Calculated properties

## In-Zn-O in the amorphous phase (In:Zn at. ratio 1:3), O atom (bonded to 4 Zn; to 1 In and 4 Zn without the defect; 2.71 Å from the defect) at interstitial H (charge -1; as H on metal; nearest metals Zn at 1.7 Å, Zn at 1.8 Å, In at 2.7 Å, Zn at 2.7 Å and Zn at 2.9 Å)
LAK on r2SCAN geometries results
remark: such values missed their lab check; a learned potential made the glass; usually not the lowest form at this charge
¹⁷O quadrupole coupling constant (C_Q): 3.56 MHz